Calculated properties

[r2SCAN meta-GGA] CdZn3S2Se2 (space group P-4m2): a = 3.983 Å, cell parameter along the c axis = 11.36 Å
[DFT (PBEsol)] Fe2NiTe2, sheet: a = 4.551 Å, b lattice parameter = 5.937 Å, thickness between the outermost atoms = 3.730 Å
[HSE06 hybrid DFT] Sn3GeO8 (space group Cm): a = 14.55 Å, b lattice parameter = 3.107 Å, cell parameter along the c axis = 10.34 Å
[DFT (PBEsol)] CsCdAs, (100) film, about 9 Å thick (on the ordered crystal's own axes): a = 4.603 Å, b lattice parameter = 8.654 Å, ⟨dNN⟩ = 2.978 Å, thickness between the outermost atoms = 7.500 Å
[r2SCAN meta-GGA] InLa3Mg2 (space group C2/m), cadmium substituting for indium (Cd_In), substituted fraction x = 1/4: a = 5.584 Å, b lattice parameter = 16.81 Å, cell parameter along the c axis = 3.997 Å, ⟨d⟩ from the doped site to its 8 NNs = 3.418 Å, volume change per atom = -0.274 %
[r2SCAN meta-GGA] Hf3C2N (space group P-3m1): a = 3.258 Å, cell parameter along the c axis = 7.978 Å
[r2SCAN meta-GGA] SnIn4Zn3Ba2 (space group P-4m2): a = 4.779 Å, cell parameter along the c axis = 11.71 Å
[r2SCAN meta-GGA] AlCrZnS4 (space group Imma), gallium substituting for aluminum (Ga_Al), substituted fraction x = 1/4: a = 7.082 Å, b lattice parameter = 7.088 Å, cell parameter along the c axis = 10.03 Å, ⟨d⟩ from the doped site to its 6 NNs = 2.443 Å, volume change per atom = 0.477 %
[r2SCAN meta-GGA] Li2KRbSe2 (space group P4mm), bismuth substituting for selenium (Bi_Se) (site 2 of 2), substituted fraction x = 1/8: a = 4.595 Å, cell parameter along the c axis = 7.608 Å, ⟨d⟩ from the doped site to its 4 NNs = 2.943 Å, volume change per atom = 4.651 %
[DFT (PBEsol)] α-Cu3V2O8 (space group P-1), Cr substituting for V, 1 in 4: a = 5.099 Å, b lattice parameter = 5.331 Å, cell parameter along the c axis = 6.525 Å, ⟨d⟩ from the doped site to its 4 NNs = 1.675 Å, volume change per atom = 0.479 %
[r2SCAN meta-GGA] La8Sb5Te (space group I-4): a = 9.702 Å, cell parameter along the c axis = 9.725 Å
[DFT (PBEsol)] ZnIrLa, (11-20) thin film, thickness ≈ 11 Å: a = 3.952 Å, b lattice parameter = 7.472 Å, ⟨dNN⟩ = 2.634 Å, thickness between the outermost atoms = 8.895 Å